Relaxed structures from a DFT study of these cases:
- an O vacancy with 2 Al in place of 2 Hf beside it near the interface of amorphous HfO2 on amorphous In2O3
- an O vacancy near the interface of amorphous HfO2 on amorphous In2O3

They can include metastable forms and reference structures, such as a clean host or a free molecule. Learned potentials proposed many of the starting structures, and made any amorphous part.

A periodic cell (Al2Hf38In52O157, charge +1, net moment 1 μB), relaxed in r2SCAN:
249
Lattice="11 0 0 0 11 0 0 0 26.2338" pbc="T T T"
O 10.851 9.485 -0.002
O 9.5 7.132 0.242
Hf 7.692 8.136 0.213
O 5.807 9.449 0.242
Hf 5.582 5.459 0.342
O 10.992 4.569 0.419
O 3.891 6.431 0.514
In 9.82 0.239 0.597
O 1.06 0.819 0.552
In 1.801 5.699 0.577
O 7.721 0.871 0.718
O 2.721 3.669 0.973
O 2.774 9.67 1.092
In 5.73 0.324 1.381
In 0.771 2.901 1.424
In 4.288 8.275 1.406
O 3.783 1.258 1.577
O 6.514 7.143 1.635
O 8.657 9.323 1.662
O 9.913 1.964 1.878
In 10.721 8.318 1.898
In 7.94 2.845 2.048
O 5.583 4.581 2.115
O 1.516 7.242 2.084
In 2.132 0.131 2.453
O 6.108 1.995 2.631
In 4.192 3.037 2.705
O 1.043 4.741 2.907
O 8.28 4.698 3.035
O 0.21 10.168 3.08
O 5.653 10.147 3.224
O 1.391 1.933 3.285
O 4.255 7.485 3.38
In 7.512 9.151 3.353
In 6.528 5.905 3.454
In 10.178 5.31 3.632
O 10.034 7.433 3.738
In 2.37 6.407 3.794
In 10.306 1.369 3.908
O 8.27 1.95 4.074
O 3.514 4.471 4.188
O 7.175 7.543 4.517
O 2.699 10.525 4.51
In 6.367 0.912 4.557
O 4.37 1.951 4.653
O 10.443 3.373 4.73
In 1.583 3.57 4.685
In 4.257 9.008 4.856
In 0.817 9.548 5.048
O 7.933 10.395 4.955
O 2.266 8.004 5.295
O 6.45 4.964 5.408
In 8.347 3.538 5.506
O 1.29 5.547 5.59
O 10.758 0.439 5.708
O 9.278 5.454 5.706
In 8.982 7.486 5.66
In 4.833 3.668 5.811
In 3.236 0.822 6.154
O 6.732 2.347 6.206
O 5.131 10.636 6.171
O 1.871 2.519 6.469
O 10.397 8.848 6.483
O 4.66 7.856 6.637
In 9.044 10.515 6.678
In 2.664 6.691 7.006
In 10.799 4.92 7.082
In 6.064 6.275 7.142
O 4.226 5.14 7.25
O 7.612 7.835 7.214
O 9.692 3.052 7.418
O 4.263 2.284 7.466
In 0.386 1.536 7.569
O 1.93 10.84 7.659
In 6.055 1.304 7.849
In 5.782 9.264 7.869
O 7.455 10.709 8.085
O 1.641 5.014 8.165
O 10.156 6.472 8.346
O 10.183 0.05 8.423
In 3.018 3.563 8.534
O 7.333 5.098 8.588
O 1.779 7.682 8.612
In 0.429 9.228 8.633
O 4.757 10.89 9.011
In 8.316 7.111 9.105
O 5.954 7.58 9.132
In 8.775 3.422 9.335
O 1.616 2.094 9.418
O 6.702 2.308 9.581
In 2.716 0.24 9.662
O 9.603 8.825 9.727
In 0.779 6.068 9.759
O 10.552 4.296 9.894
In 8.696 10.767 10.026
O 4.095 4.067 10.217
In 6.084 4.404 10.152
O 9.427 1.747 10.644
O 1.393 9.925 10.577
In 5.691 0.708 10.807
O 6.805 9.927 10.855
In 0.504 2.924 11.11
O 7.972 7.215 11.206
In 5.74 7.91 11.172
O 7.899 4.194 11.252
O 3.733 0.805 11.466
O 1.696 4.786 11.495
O 0.492 7.173 11.501
O 3.606 7.416 11.485
O 5.759 5.773 11.763
In 9.711 8.273 11.825
In 3.677 5.319 11.974
In 2.038 8.598 12.106
O 9.109 10.298 12.149
In 8.354 2.519 12.386
O 6.747 1.177 12.486
In 7.729 5.738 12.743
O 1.181 1.694 12.823
O 10.291 3.702 12.81
In 0.28 5.54 12.976
O 5.837 8.627 13.135
In 10.705 0.071 13.25
In 3.353 1.822 13.205
O 4.331 3.61 13.227
In 7.195 10.241 13.245
O 9.51 6.786 13.439
O 0.221 9.069 13.371
O 3.165 8.983 13.931
O 9.416 1.623 13.994
O 7.209 3.56 14.071
O 4.069 6.168 14.229
O 1.462 4.219 14.335
Al 4.631 7.974 14.316
Hf 0.183 2.741 14.612
O 6.803 6.027 14.577
O 0.835 6.657 14.701
Hf 5.371 4.407 14.793
O 8.562 9.203 14.783
O 3.933 0.74 14.954
O 0.656 0.518 15.128
O 7.084 0.525 15.083
Hf 10.273 7.979 15.085
In 2.377 10.324 15.296
Hf 7.989 2.355 15.532
O 9.703 3.781 15.608
Hf 2.432 5.679 15.567
O 5.597 8.274 15.77
O 3.542 3.948 15.921
O 1.037 8.701 15.962
O 5.894 2.687 16.228
O 9.181 6.677 16.287
Hf 6.92 6.995 16.35
Al 5.045 1.062 16.387
Hf 8.089 10.338 16.441
O 3.107 7.419 16.46
O 9.228 1.027 16.564
O 0.882 2.472 16.583
O 5.597 5.427 16.677
O 10.145 9.643 16.919
Hf 9.349 4.87 17.252
O 6.088 10.85 17.272
Hf 0.128 0.741 17.358
O 8.005 3.365 17.406
O 1.65 5.126 17.354
O 3.73 1.298 17.594
Hf 2.55 3.212 17.595
O 7.711 8.551 17.573
O 1.818 10.404 17.564
Hf 2.085 8.296 17.803
Hf 6.213 4.097 17.988
O 7.55 5.748 18.204
O 0.315 7.418 18.228
O 4.352 3.594 18.551
Hf 9.681 8.672 18.72
O 8.341 10.514 18.718
O 10.508 4.44 18.783
O 1.494 1.658 18.892
O 10.104 1.502 19.029
Hf 6.441 9.806 18.977
Hf 3.001 0.273 19.295
O 2.851 6.671 19.298
O 3.213 9.2 19.284
Hf 1.027 5.795 19.438
O 5.799 7.951 19.366
O 2.086 3.947 19.62
O 4.995 10.925 19.83
O 8.972 7.251 19.893
Hf 0.206 2.899 20.104
O 6.122 4.488 20.077
O 10.434 9.855 20.123
Hf 7.088 6.449 20.202
Hf 8.883 0.628 20.396
Hf 4.075 3.652 20.53
Hf 3.972 7.712 20.509
O 7.18 1.832 20.571
O 3.593 1.734 20.794
O 0.489 7.375 20.756
O 7.153 10.238 20.986
O 0.209 4.879 21.198
O 1.862 10.774 21.16
O 9.545 2.491 21.304
O 8.395 5.163 21.253
O 5.41 6.666 21.456
Hf 5.643 0.793 21.566
Hf 0.79 9.127 21.709
Hf 7.427 3.521 21.807
O 3.175 4.779 21.916
Hf 9.842 6.543 21.865
O 1.047 2.467 21.965
O 7.75 7.59 21.998
O 2.745 8.089 22.026
O 5.353 2.852 22.136
O 9.313 0.107 22.316
O 9.965 8.537 22.626
O 4.227 10.91 22.682
Hf 2.434 1.049 22.773
Hf 8.006 9.557 22.846
Hf 1.283 4.426 23.019
O 6.414 4.806 23.156
O 0.598 6.427 23.244
Hf 10.197 1.78 23.256
Hf 6.434 6.816 23.38
O 6.756 0.331 23.459
O 8.176 2.774 23.484
Hf 4.397 4.415 23.603
O 6.112 8.85 23.59
O 0.778 0.592 23.791
O 2.96 2.833 23.76
O 1.116 9.031 23.8
O 9.169 6.274 23.891
O 4.511 6.457 23.921
O 10.727 3.639 24.004
Hf 2.577 7.31 23.992
O 2.485 5.22 24.485
Hf 4.99 10.299 24.511
Hf 10.443 7.871 24.68
O 3.115 0.437 24.828
O 8.533 9 24.774
O 3.492 8.917 24.887
O 9.327 1.105 24.982
Hf 7.414 1.789 25.094
In 9.405 4.766 25.349
O 6.845 6.566 25.398
O 4.979 3.879 25.476
Hf 1.761 10.092 25.545
O 5.476 1.112 25.559
O 1.263 7.374 25.608
In 3.535 2.235 25.853
O 7.832 3.6 26.181

A periodic cell (Al2Hf38In52O157, charge +1, net moment 1 μB), relaxed in r2SCAN:
249
Lattice="11 0 0 0 11 0 0 0 26.2338" pbc="T T T"
O 10.837 9.505 0.013
O 9.47 7.122 0.206
Hf 7.663 8.16 0.208
Hf 5.665 5.442 0.34
O 5.786 9.446 0.263
O 10.978 4.583 0.456
In 1.82 5.69 0.539
O 3.94 6.395 0.472
In 9.786 0.258 0.588
O 1.044 0.838 0.563
O 7.7 0.903 0.709
O 2.712 3.683 0.97
O 2.75 9.693 1.096
In 5.721 0.325 1.395
In 0.766 2.906 1.432
In 4.221 8.253 1.35
O 3.777 1.274 1.589
O 6.576 7.087 1.612
O 8.666 9.331 1.648
O 9.909 1.963 1.889
In 10.753 8.32 1.89
O 1.567 7.242 2.049
In 7.939 2.85 2.056
O 5.596 4.566 2.118
In 2.139 0.144 2.47
O 6.117 1.989 2.645
In 4.207 3.038 2.719
O 1.08 4.742 2.926
O 8.298 4.695 3.029
O 0.235 10.151 3.092
O 5.675 10.151 3.235
O 1.394 1.935 3.291
O 4.278 7.478 3.329
In 7.527 9.15 3.34
In 6.545 5.895 3.447
In 10.198 5.275 3.614
O 10.079 7.399 3.704
In 2.393 6.394 3.782
In 10.311 1.352 3.914
O 8.284 1.953 4.08
O 3.542 4.467 4.2
O 7.207 7.534 4.494
O 2.734 10.512 4.497
In 6.395 0.903 4.557
O 4.381 1.944 4.654
O 10.471 3.356 4.728
In 1.612 3.558 4.7
In 4.293 8.987 4.819
O 7.993 10.393 4.922
In 0.87 9.537 5.054
O 2.311 7.98 5.286
O 6.486 4.947 5.393
In 8.379 3.526 5.523
O 1.339 5.529 5.612
In 9.035 7.463 5.608
O 10.792 0.419 5.706
O 9.325 5.434 5.708
In 4.869 3.649 5.817
In 3.272 0.799 6.145
O 5.176 10.62 6.135
O 6.752 2.344 6.203
O 1.896 2.503 6.49
O 10.452 8.81 6.467
O 4.718 7.829 6.582
In 9.087 10.472 6.659
In 2.718 6.654 7.014
In 10.849 4.884 7.085
In 6.123 6.249 7.117
O 7.706 7.806 7.177
O 4.279 5.11 7.267
O 9.734 3.013 7.409
O 4.3 2.238 7.453
In 0.415 1.487 7.576
O 1.971 10.8 7.62
In 6.097 1.262 7.828
In 5.856 9.243 7.792
O 7.5 10.675 8.03
O 1.687 4.97 8.183
O 10.246 6.438 8.354
O 10.229 10.98 8.416
In 3.021 3.483 8.511
O 7.384 5.036 8.564
O 1.827 7.628 8.627
In 0.446 9.14 8.602
O 6.027 7.523 9
O 4.8 10.836 8.976
In 8.401 7.058 9.066
In 8.819 3.36 9.331
O 1.637 2.014 9.436
In 2.76 0.176 9.626
O 6.762 2.232 9.557
In 0.822 5.989 9.797
O 9.667 8.76 9.76
O 10.591 4.229 9.897
In 8.781 10.714 10.039
In 6.118 4.296 10.096
O 4.145 3.826 10.205
O 1.452 9.828 10.518
O 9.484 1.695 10.633
In 5.731 0.636 10.784
O 6.91 9.9 10.76
In 5.81 7.775 10.996
In 0.507 2.834 11.143
O 3.692 7.123 11.102
O 8.015 7.099 11.143
O 7.912 4.086 11.243
O 3.771 0.567 11.484
O 1.674 4.703 11.518
O 0.546 7.129 11.565
O 5.763 5.636 11.72
In 2.259 8.411 11.802
In 3.683 5.088 11.899
In 9.724 8.198 11.873
O 9.204 10.255 12.19
In 8.398 2.434 12.387
O 6.779 1.11 12.467
In 7.709 5.625 12.725
O 10.309 3.626 12.826
O 1.187 1.577 12.884
O 6.005 8.483 12.903
In 0.267 5.503 13.05
In 3.326 1.546 13.236
O 4.301 3.344 13.213
In 7.257 10.157 13.185
O 9.454 6.641 13.416
O 3.419 8.444 13.512
In 10.765 10.943 13.471
O 0.033 8.919 13.616
Al 4.984 7.4 13.908
O 9.39 1.575 14.031
O 7.206 3.6 14.129
O 3.936 5.868 14.097
O 6.428 6.172 14.337
O 1.409 4.218 14.365
Hf 0.149 2.686 14.658
Hf 5.269 4.237 14.749
O 8.287 8.933 14.798
O 4.162 0.513 14.919
O 7.182 0.398 15.022
O 0.681 6.607 14.96
Hf 10.127 7.902 15.159
In 3.708 9.5 15.216
O 0.514 0.637 15.297
Hf 7.962 2.24 15.544
O 5.358 8.226 15.476
O 9.63 3.69 15.638
Hf 2.372 5.639 15.557
O 3.497 3.849 15.926
O 8.875 6.49 16.136
O 1.859 9.394 16.09
O 5.835 2.614 16.204
Hf 6.844 7.008 16.263
O 3.002 7.457 16.401
Hf 8.043 10.197 16.438
Al 4.937 1.062 16.473
O 5.58 5.383 16.583
O 9.16 0.924 16.659
O 0.813 2.595 16.671
O 9.925 9.23 16.805
Hf 9.238 4.813 17.238
Hf 0.101 0.793 17.341
O 6.069 10.941 17.299
O 7.922 3.313 17.443
O 1.746 5.125 17.399
O 7.207 8.581 17.428
O 3.505 1.116 17.545
Hf 2.51 3.192 17.623
Hf 2.042 8.416 17.853
Hf 6.154 4.091 17.973
O 0.342 7.347 18.041
O 7.459 5.768 18.183
O 0.969 10.161 18.367
O 4.369 3.383 18.561
O 10.491 4.486 18.734
O 8.417 10.341 18.749
O 1.472 1.726 18.935
Hf 10.025 8.816 18.926
O 10.05 1.57 19.047
Hf 6.427 9.862 18.998
O 3.318 9.275 19.177
Hf 1.032 5.828 19.339
O 2.84 6.75 19.307
Hf 2.899 0.306 19.427
O 5.77 8.051 19.465
O 2.088 4.003 19.629
O 8.914 7.421 19.789
O 4.963 0.016 19.853
O 6.046 4.559 20.04
Hf 0.157 2.966 20.09
Hf 7.065 6.529 20.146
Hf 8.869 0.66 20.432
Hf 4.057 3.689 20.53
O 0.368 7.645 20.533
Hf 3.959 7.786 20.52
O 10.3 10.057 20.479
O 7.148 1.907 20.584
O 3.534 1.778 20.857
O 7.124 10.33 21.01
O 0.184 5.024 21.134
O 8.371 5.253 21.197
O 1.864 10.815 21.222
O 9.518 2.575 21.315
O 5.374 6.695 21.437
Hf 5.623 0.858 21.578
Hf 7.41 3.596 21.795
Hf 9.799 6.654 21.818
Hf 0.765 9.221 21.797
O 3.15 4.826 21.909
O 1.016 2.567 21.967
O 7.736 7.655 21.978
O 2.705 8.174 22.014
O 5.326 2.927 22.129
O 9.174 0.269 22.428
O 9.931 8.611 22.673
O 4.203 10.976 22.709
Hf 2.419 1.143 22.809
Hf 7.977 9.639 22.869
Hf 1.248 4.533 22.962
O 6.392 4.877 23.137
O 0.634 6.578 23.097
Hf 10.169 1.892 23.273
Hf 6.382 6.885 23.336
O 6.712 0.396 23.51
O 8.13 2.861 23.489
Hf 4.372 4.479 23.591
O 6.085 8.918 23.579
O 0.736 0.665 23.772
O 2.962 2.891 23.777
O 9.218 6.323 23.851
O 4.463 6.528 23.874
O 1.099 9.103 23.852
O 10.702 3.773 23.986
Hf 2.547 7.373 23.984
O 2.439 5.28 24.459
Hf 4.967 10.358 24.52
Hf 10.413 7.927 24.681
O 3.086 0.497 24.841
O 8.514 9.072 24.797
O 3.468 8.963 24.911
O 9.327 1.265 25.037
Hf 7.385 1.866 25.1
O 6.83 6.617 25.344
O 4.989 3.907 25.445
In 9.392 4.863 25.389
O 5.455 1.147 25.596
O 1.212 7.351 25.585
Hf 1.743 10.162 25.574
In 3.551 2.283 25.862
O 7.77 3.706 26.206

A periodic cell (Al2Hf38In52O157, charge +2), relaxed in r2SCAN:
249
Lattice="11 0 0 0 11 0 0 0 26.2338" pbc="T T T"
O 10.842 9.506 0.014
O 9.467 7.131 0.216
Hf 7.666 8.174 0.218
O 5.8 9.476 0.236
Hf 5.579 5.495 0.336
O 10.967 4.584 0.458
O 3.875 6.458 0.488
In 9.796 0.26 0.593
O 1.053 0.841 0.557
In 1.783 5.711 0.616
O 7.711 0.894 0.711
O 2.71 3.697 0.967
O 2.769 9.7 1.103
In 5.723 0.348 1.381
In 0.769 2.904 1.418
In 4.274 8.293 1.403
O 3.779 1.289 1.578
O 6.497 7.169 1.628
O 8.663 9.332 1.662
O 9.914 1.97 1.882
In 10.731 8.346 1.909
In 7.946 2.862 2.044
O 5.57 4.605 2.101
O 1.531 7.279 2.092
In 2.146 0.153 2.471
O 6.116 2.017 2.631
In 4.201 3.055 2.711
O 1.076 4.768 2.914
O 8.284 4.723 2.998
O 0.22 10.184 3.094
O 5.65 10.159 3.21
O 1.397 1.949 3.284
In 7.499 9.157 3.342
In 6.528 5.909 3.442
O 4.256 7.486 3.368
In 10.184 5.291 3.597
O 10.058 7.415 3.717
In 2.375 6.42 3.808
In 10.311 1.365 3.906
O 8.282 1.97 4.071
O 3.536 4.473 4.2
In 6.386 0.921 4.543
O 7.187 7.541 4.499
O 2.719 10.523 4.499
O 4.381 1.947 4.646
O 10.467 3.375 4.719
In 1.608 3.571 4.688
In 4.268 8.998 4.845
O 7.961 10.407 4.922
In 0.85 9.553 5.053
O 2.287 8.004 5.318
O 6.474 4.951 5.389
In 8.368 3.533 5.518
O 1.339 5.54 5.611
In 9.017 7.473 5.61
O 10.774 0.435 5.706
O 9.306 5.442 5.694
In 4.858 3.654 5.812
In 3.26 0.811 6.138
O 5.16 10.621 6.142
O 6.748 2.345 6.202
O 1.888 2.517 6.485
O 10.43 8.829 6.47
O 4.696 7.828 6.604
In 9.066 10.491 6.653
In 2.706 6.666 7.03
In 10.836 4.896 7.058
In 6.108 6.253 7.112
O 7.681 7.814 7.173
O 4.264 5.111 7.272
O 9.729 3.028 7.411
O 4.29 2.24 7.451
In 0.404 1.501 7.566
O 1.959 10.812 7.623
In 6.085 1.265 7.826
In 5.844 9.247 7.792
O 7.489 10.679 8.045
O 1.66 4.974 8.184
O 10.216 6.438 8.337
O 10.216 10.996 8.411
In 3.009 3.496 8.494
O 7.367 5.045 8.567
O 1.804 7.637 8.643
In 0.434 9.161 8.584
O 6.029 7.539 9.015
O 4.796 10.842 8.994
In 8.379 7.07 9.061
In 8.798 3.375 9.323
O 1.623 2.03 9.434
In 2.752 0.193 9.621
O 6.748 2.241 9.557
In 0.785 6 9.781
O 9.658 8.766 9.751
O 10.544 4.262 9.938
In 8.777 10.722 10.029
In 6.1 4.307 10.093
O 4.129 3.833 10.197
O 1.433 9.854 10.519
O 9.47 1.705 10.63
In 5.726 0.653 10.789
O 6.911 9.911 10.799
In 5.809 7.808 11.009
In 0.477 2.835 11.124
O 3.691 7.139 11.088
O 8.001 7.121 11.149
O 7.885 4.089 11.249
O 3.763 0.574 11.497
O 1.66 4.702 11.516
O 0.54 7.133 11.562
O 5.748 5.665 11.72
In 2.252 8.42 11.764
In 3.67 5.111 11.866
In 9.725 8.198 11.856
O 9.226 10.251 12.185
In 8.393 2.439 12.389
O 6.777 1.118 12.475
In 7.695 5.631 12.708
O 10.292 3.614 12.836
O 1.166 1.581 12.868
O 5.959 8.517 12.939
In 0.245 5.489 13.018
In 3.287 1.652 13.177
O 4.323 3.397 13.176
In 7.283 10.159 13.161
O 9.441 6.633 13.402
O 3.399 8.429 13.497
In 10.779 10.927 13.467
O 0.032 8.908 13.648
Al 4.966 7.361 13.909
O 9.392 1.552 14.029
O 7.207 3.585 14.145
O 3.908 5.863 14.123
O 1.413 4.167 14.323
O 6.412 6.16 14.332
Hf 0.136 2.651 14.652
Hf 5.281 4.226 14.754
O 8.254 8.889 14.807
O 4.165 0.668 14.902
O 7.19 0.375 15.018
O 0.658 6.552 14.955
In 3.945 9.672 14.986
Hf 10.098 7.862 15.139
O 0.558 0.605 15.295
Hf 7.969 2.222 15.55
Hf 2.331 5.533 15.498
O 5.298 8.182 15.495
O 9.632 3.666 15.643
O 3.494 3.79 15.9
O 2.306 8.809 16.039
O 8.863 6.454 16.13
O 5.856 2.625 16.224
Hf 6.845 6.994 16.264
O 2.899 7.487 16.394
Hf 8.05 10.176 16.436
Al 4.941 1.103 16.509
O 9.18 0.899 16.647
O 5.565 5.379 16.587
O 0.822 2.6 16.66
O 9.93 9.182 16.795
Hf 9.241 4.79 17.243
Hf 0.124 0.809 17.34
O 6.05 10.919 17.271
O 1.809 5.136 17.393
O 7.184 8.566 17.426
O 3.501 1.119 17.549
O 7.934 3.294 17.46
Hf 2.522 3.18 17.636
Hf 6.165 4.09 17.979
Hf 2.084 8.406 18.022
O 0.382 7.355 18.074
O 7.46 5.762 18.178
O 1.093 10.17 18.236
O 4.379 3.379 18.562
O 10.52 4.486 18.721
O 8.409 10.324 18.732
O 1.48 1.726 18.937
Hf 10.005 8.778 18.918
O 10.061 1.565 19.037
Hf 6.417 9.855 18.999
O 2.857 6.766 19.322
O 3.341 9.277 19.322
Hf 1.043 5.807 19.361
Hf 2.926 0.324 19.455
O 5.771 8.048 19.508
O 2.103 4.001 19.631
O 4.994 0.074 19.817
O 8.921 7.397 19.777
O 6.056 4.555 20.04
Hf 0.166 2.957 20.102
Hf 7.074 6.515 20.162
Hf 8.878 0.649 20.416
O 10.341 10.043 20.421
Hf 4.076 3.686 20.539
O 0.394 7.632 20.549
O 7.169 1.899 20.581
Hf 3.986 7.74 20.607
O 3.528 1.783 20.869
O 7.131 10.319 20.995
O 0.197 5.011 21.136
O 8.386 5.241 21.198
O 1.861 10.813 21.222
O 9.53 2.563 21.308
O 5.41 6.656 21.477
Hf 5.645 0.853 21.582
Hf 7.43 3.582 21.8
Hf 9.811 6.641 21.841
Hf 0.775 9.214 21.814
O 3.173 4.844 21.897
O 1.026 2.558 21.968
O 7.755 7.647 21.971
O 5.344 2.919 22.121
O 2.703 8.144 22.059
O 9.201 0.244 22.397
O 9.941 8.607 22.671
O 4.213 10.962 22.691
Hf 2.433 1.137 22.814
Hf 7.981 9.631 22.864
Hf 1.261 4.52 22.979
O 0.606 6.551 23.13
O 6.42 4.854 23.156
Hf 10.18 1.872 23.271
Hf 6.45 6.859 23.375
O 6.726 0.376 23.489
O 8.151 2.83 23.479
Hf 4.389 4.484 23.593
O 6.09 8.894 23.566
O 0.749 0.646 23.767
O 2.969 2.896 23.765
O 9.171 6.324 23.853
O 4.512 6.518 23.923
O 1.103 9.084 23.871
O 10.707 3.759 23.985
Hf 2.565 7.359 24.035
O 2.462 5.275 24.447
Hf 4.981 10.347 24.515
Hf 10.416 7.923 24.697
O 3.1 0.497 24.834
O 8.507 9.058 24.791
O 3.477 8.968 24.915
O 9.338 1.222 25.02
Hf 7.405 1.855 25.104
In 9.389 4.854 25.385
O 6.847 6.6 25.389
O 4.978 3.927 25.457
O 5.466 1.158 25.572
O 1.206 7.332 25.603
Hf 1.756 10.165 25.582
In 3.556 2.291 25.858
O 7.811 3.658 26.187

A periodic cell (Al2Hf38In52O157), relaxed in r2SCAN:
249
Lattice="11 0 0 0 11 0 0 0 26.2338" pbc="T T T"
Hf 5.37 5.602 0.133
Hf 7.707 8.261 0.196
O 5.858 9.578 0.207
O 9.509 7.242 0.261
O 1.078 0.892 0.535
O 10.889 4.612 0.482
O 3.721 6.64 0.464
In 9.796 0.258 0.577
O 7.72 0.936 0.703
In 1.673 5.769 0.793
O 2.678 3.767 0.923
O 2.791 9.77 1.107
In 5.721 0.446 1.332
In 0.759 2.905 1.34
In 4.337 8.414 1.438
O 3.778 1.378 1.529
O 8.678 9.436 1.657
O 9.92 1.985 1.846
O 6.475 7.493 1.752
In 10.677 8.419 1.902
In 7.964 2.892 1.969
O 5.468 4.785 1.957
O 1.463 7.391 2.187
In 2.154 0.209 2.451
O 6.102 2.139 2.588
In 4.197 3.159 2.638
O 1.061 4.855 2.885
O 8.224 4.741 2.995
O 0.196 10.261 3.088
O 1.385 2.005 3.244
O 5.591 10.235 3.155
In 7.394 9.123 3.266
In 6.463 5.972 3.369
O 4.21 7.538 3.391
In 10.14 5.338 3.552
O 9.955 7.447 3.687
In 2.35 6.492 3.848
In 10.301 1.386 3.865
O 8.271 1.982 4.02
O 3.51 4.52 4.163
In 6.362 0.951 4.479
O 7.108 7.559 4.532
O 2.679 10.56 4.485
O 4.343 1.98 4.59
In 1.588 3.607 4.649
O 10.443 3.423 4.659
In 4.228 9.046 4.859
O 7.911 10.398 4.85
In 0.808 9.596 5.04
O 6.427 4.978 5.325
In 8.315 3.581 5.43
O 2.236 8.058 5.363
O 1.325 5.561 5.6
In 8.947 7.501 5.589
O 10.734 0.468 5.684
O 9.276 5.468 5.681
In 4.825 3.676 5.767
In 3.224 0.847 6.113
O 6.717 2.372 6.141
O 5.116 10.658 6.117
O 10.377 8.844 6.441
O 1.838 2.532 6.451
O 4.659 7.856 6.578
In 9.018 10.517 6.592
In 10.812 4.889 7.029
In 2.687 6.687 7.041
In 6.066 6.271 7.069
O 4.236 5.125 7.239
O 7.636 7.807 7.208
O 4.26 2.276 7.407
O 9.713 3.028 7.385
In 0.368 1.497 7.559
O 1.915 10.819 7.611
In 6.044 1.264 7.752
In 5.799 9.255 7.822
O 7.44 10.69 7.954
O 1.637 4.982 8.16
O 10.24 6.442 8.313
O 10.166 10.982 8.379
In 2.967 3.49 8.484
O 7.354 5.049 8.511
In 0.408 9.15 8.581
O 1.819 7.642 8.683
O 4.722 10.864 8.933
In 8.394 7.021 9.02
O 5.807 7.495 8.973
In 8.792 3.322 9.315
O 1.584 2.027 9.412
O 6.716 2.222 9.485
In 2.701 0.187 9.638
O 9.638 8.746 9.736
In 0.773 5.978 9.787
O 10.534 4.233 9.925
In 6.048 4.275 9.99
In 8.749 10.702 10.015
O 4.068 3.857 10.181
O 1.357 9.866 10.526
O 9.447 1.665 10.63
O 6.87 9.863 10.575
In 5.699 0.604 10.727
In 5.83 7.8 10.959
In 0.495 2.829 11.149
O 7.963 7.092 11.077
O 7.838 4.011 11.187
O 3.75 0.617 11.458
O 1.67 4.726 11.492
O 5.703 5.657 11.537
O 0.475 7.117 11.54
O 3.693 7.326 11.797
In 9.65 8.182 11.843
In 3.677 5.058 11.976
In 1.971 8.559 12.025
O 9.106 10.207 12.211
O 6.746 1.046 12.41
In 8.359 2.396 12.407
In 7.673 5.561 12.587
O 10.292 3.602 12.809
O 5.806 8.628 12.81
O 1.203 1.568 12.871
In 0.244 5.467 13.027
O 4.305 3.342 13.24
In 7.172 10.143 13.229
In 3.373 1.48 13.297
O 9.392 6.606 13.345
In 10.746 10.931 13.461
Al 4.429 7.695 13.573
O 0.011 8.896 13.564
O 3.071 8.929 13.731
O 9.431 1.533 14.011
O 7.226 3.432 14.088
O 3.857 5.965 14.08
O 6.485 5.963 14.198
O 1.409 4.21 14.363
Hf 0.186 2.656 14.653
Hf 5.317 4.254 14.765
O 8.094 8.728 14.827
O 0.622 6.576 14.886
O 7.246 0.322 15.01
O 4.182 0.525 15.018
Hf 10.035 7.773 15.121
O 5.187 8.153 15.205
O 0.61 0.551 15.272
Hf 8.003 2.205 15.567
O 9.651 3.627 15.637
Hf 2.349 5.681 15.57
In 3.657 9.53 15.609
Hf 6.783 7.15 15.85
O 3.551 3.962 15.935
O 8.862 6.426 16.139
O 5.881 2.654 16.195
O 2.75 7.582 16.328
Al 5.018 1.1 16.529
Hf 8.048 10.153 16.482
O 9.236 0.83 16.625
O 0.883 2.549 16.631
O 5.798 5.442 16.558
O 9.893 9.094 16.734
Hf 0.18 0.749 17.314
Hf 9.256 4.774 17.271
O 6.983 8.535 17.322
O 6.254 0.085 17.358
O 7.972 3.234 17.44
O 1.72 5.105 17.389
O 3.636 1.337 17.611
Hf 2.569 3.179 17.614
O 3.743 9.724 17.675
Hf 6.251 4.137 17.982
O 0.454 7.325 18.102
Hf 2.307 8.308 18.108
O 1.108 10.048 18.13
O 7.654 5.584 18.392
O 4.391 3.633 18.524
O 10.529 4.397 18.748
O 8.411 10.169 18.71
O 1.503 1.606 18.896
Hf 10.095 8.715 18.872
Hf 6.352 9.734 18.948
O 10.079 1.472 19.002
Hf 2.954 0.132 19.298
Hf 1.054 5.744 19.339
O 2.937 6.604 19.306
O 2.102 3.898 19.618
O 5.692 7.934 19.6
O 8.984 7.366 19.785
O 4.945 10.872 19.827
O 2.919 9.071 19.964
Hf 0.205 2.86 20.064
O 6.096 4.513 20.108
Hf 7.132 6.487 20.202
Hf 8.896 0.55 20.36
O 10.422 9.959 20.38
O 7.185 1.824 20.541
Hf 4.093 3.625 20.489
O 0.458 7.496 20.611
O 3.622 1.701 20.773
Hf 3.968 7.476 20.77
O 7.14 10.248 20.955
O 0.245 4.954 21.144
O 9.555 2.499 21.26
O 8.416 5.224 21.285
O 1.809 10.879 21.265
Hf 5.637 0.788 21.507
O 5.538 6.585 21.683
Hf 7.46 3.523 21.755
O 3.277 4.909 21.805
Hf 9.87 6.632 21.833
Hf 0.949 9.131 21.758
O 1.047 2.523 21.965
O 7.844 7.661 21.968
O 5.38 2.876 22.11
O 9.248 0.196 22.342
O 2.759 7.873 22.29
O 10.054 8.596 22.66
O 4.243 10.908 22.674
Hf 2.472 1.11 22.772
Hf 8.028 9.602 22.83
Hf 1.284 4.503 22.959
Hf 10.224 1.818 23.225
O 6.533 4.75 23.25
O 0.455 6.428 23.261
O 6.76 0.327 23.438
O 8.229 2.767 23.428
Hf 4.469 4.472 23.5
Hf 6.702 6.76 23.454
O 3.014 2.913 23.679
O 6.196 8.804 23.662
O 0.817 0.643 23.831
O 9.001 6.357 23.882
O 1.194 9.035 23.889
O 10.753 3.702 23.988
O 4.736 6.405 24.225
O 2.557 5.262 24.347
Hf 2.697 7.323 24.258
Hf 5.064 10.342 24.488
Hf 10.466 7.931 24.689
O 3.167 0.523 24.807
O 8.588 9.098 24.779
O 9.362 1.146 24.974
Hf 7.449 1.829 25.045
O 3.558 9.005 24.988
In 9.395 4.811 25.291
O 4.953 3.911 25.425
O 5.505 1.19 25.511
Hf 1.789 10.23 25.532
O 6.936 6.581 25.558
O 1.196 7.276 25.651
In 3.548 2.332 25.796
O 7.888 3.589 26.116
O 10.906 9.547 26.228
